DFT results

compound; space group; case; functional; isomer shift against CaSnO3 or SnO2 (Sn) [mm/s]; quadrupole splitting (Sn) [mm/s]; field gradient Vzz (Sn) [×10²¹ V/m²]; field gradient's asymmetry (Sn)
orthorhombic La2In2Sn; Cmcm, No. 63; 119Sn Mössbauer spectrum; r2SCAN meta-GGA; 1.90; 0.84; -10.2; 0.13
beta-YbPdSn; -; 119Sn Mössbauer spectrum; r2SCAN meta-GGA; 1.77; -1.12; 13.5; 0.20
tetragonal YInSn2; I4/mmm, No. 139; 119Sn Mössbauer spectrum; r2SCAN meta-GGA; 2.27; 0.93; -11.2; 0.00
tetragonal Mg6In2Sn; P42/mnm, No. 136; 119Sn Mössbauer spectrum; r2SCAN meta-GGA; 2.39; 0.94; -10.8; 0.52